First-principles data

formula	space group	case	functional	result
MnPPd	#189	↑↑ spin arrangement	HSE12s	density of states within about 0.2 eV of the Fermi energy 0.185 states/eV per atom; spin polarization near the Fermi level 76.97 %; largest on-site spin moment 4.149 μ_B
Rb2WClI2Br3	Fmm2	-0.5% uniaxial strain along [100]	r2SCAN+SOC	density of states within about 0.2 eV of the Fermi energy 0.945 states/eV per atom
Co4SnU	#216	-	r²SCAN	cell volume per atom 14 Å^3/atom
O2SbY2	#139	-	BEEF-vdW	cell volume per atom 20 Å^3/atom
CdHgSeTe	#156	-	Stillinger-Weber (force field)	cell volume per atom 31 Å^3/atom
AuBiSn	#215	-	PBEsol	cell volume per atom 26 Å^3/atom
As2B7InP6	#156	+1.6% biaxial strain in (0001), no Poisson relaxation	LDA	density of states within about 0.4 eV of the Fermi energy 0.122 states/eV per atom
Li2NbF6	P-31m	-	PBEsol	single-crystal elastic constant C33 109.7 GPa; single-crystal elastic constant C44 44.17 GPa; VRH Poisson's ratio 0.264; polycrystalline longitudinal sound velocity 5.273 km s⁻¹; speed of sound (shear waves, polycrystal) 2.985 km s⁻¹; θ_D^el 447.1 K